Simulation summary

1. (010) NbPdSi surface (Pnma, orthorhombic), thickness t = 5.6 Å: GGA-PBEsol work function Φ 4.55 eV